Simulation summary

Rh2AgZn3 [Cmmm] / PET-MAD-S 1.6 (machine-learned potential) / formation energy: -0.39 eV atom⁻¹
RbScTe2 [R-3m] / DFT (LDA) (remark: doubtful: it includes the strain energy of another functional's geometry) / formation energy: -1.25 eV atom⁻¹